According to r2SCAN+rVV10//rev-vdW-DF2, MoO₂(acac)2 on Mo(321) with 7.8 H/nm² preadsorbed (1.67 nm² cell, acac: acetylacetonate) (remark: the same calculation in rev-vdW-DF2 missed its lab check on clean surfaces; an adsorbed state may be short-lived) has a ΔΔE_ads vs. clean surface (positive = weaker binding) of 0.85 eV.
According to HSE06, a pair made of Hf-site Al and Hf-site Al in baddeleyite-type HfO₂ (charge -1, spin 1/2, about C1 symmetry, nucleus: O with 1 Al at 1.92 Å and 1 Hf at 2.18 Å, with the most spin) (remark: this charge is never the stable one) has a smallest-magnitude principal value of the ¹⁷O hyperfine tensor of 54.6 MHz, an intermediate-magnitude principal value of the ¹⁷O hyperfine tensor of 55.7 MHz, a ¹⁷O principal hyperfine coupling constant (largest in magnitude) of -290 MHz and a core spin-polarisation contribution to A_iso(¹⁷O) of 98.4 MHz.
According to r2SCAN, a pair made of Al-site Zn and a N vacancy in AlN (charge +2, atom: Zn with 3 N at 1.93 to 1.94 Å, part of the defect) has a Zn Bader charge q (ground state) of 0.97 e.
According to r2SCAN, an O atom (bonded to 4 In; 2.88 Å from the defect) at interstitial H (charge +1; as a hydroxyl; nearest metals Zn at 2.4 Å, In at 2.6 Å, In at 2.7 Å, In at 2.7 Å and Zn at 3.0 Å) in amorphous In-Zn mixed oxide with a molar In-to-Zn ratio of 2:1 (remark: such values missed their lab check; a learned potential made the glass; includes a lasting rearrangement of the glass) has a NQCC C_Q for ¹⁷O of 2.45 MHz and an asymmetry parameter η of the electric field gradient tensor of 0.78.